Computed values

Formula  Case  Method  Remark  Minimum bond distance r_min(Hf–O) [Å]  Longest Hf–O bond length [Å]  Hf–F(ads) bond length [Å]
clean m-HfO2(-111)  surface Hf atom (bonded to 6 O, and to F of the adsorbate; 1.3 Å below the adsorbate-free surface's top heavy atom) beside reacted CF2 (split into CF (on Hf and O) and F (on Hf)), adsorbed at a surface density of 0.76 × 10¹⁴ per cm²  r2SCAN+rVV10  other products may be lower  2.09  2.30  1.94